Calculated properties

HSE06 on r²SCAN geometries run on InGaZnO4 in the amorphous phase, Zn atom (bonded to 4 O; 3.48 Å from the defect) at an O vacancy holding one H (charge +1; as H on metal; the missing O was bonded to 3 In; nearest metals In at 2.0 Å, In at 2.1 Å, In at 2.3 Å, Zn at 3.1 Å and In at 3.1 Å) (remark: such values missed their lab check; a learned potential made the glass) finished: electric quadrupole interaction constant C_Q(⁶⁷Zn) = 23.6 MHz
r²SCAN ΔSCF on r²SCAN+rVV10 geometries run on TiN(111), with a full layer of O in the places of the next N, and H on one O in three, C atom (bonded to H and 2 C; one of 5 alike) of intact adsorbed benzaldehyde, coverage 1.08 per nm² (remark: not checked against measurements; an idealized termination; a bond of the surface opens) finished: core-level C 1s binding-energy shift (relative to C bonded to H and 2 C in gaseous benzaldehyde, 1.38 and 1.40 Å from its heavy neighbours, after adding the adsorbate-free surface's work function) = -2.72 eV, initial-state part of the C 1s shift (relative to C bonded to H and 2 C in gaseous benzaldehyde, 1.38 and 1.40 Å from its heavy neighbours, after adding the adsorbate-free surface's work function) = -1.02 eV, final-state (screening) part of the C 1s shift (relative to C bonded to H and 2 C in gaseous benzaldehyde, 1.38 and 1.40 Å from its heavy neighbours, after adding the adsorbate-free surface's work function) = -1.70 eV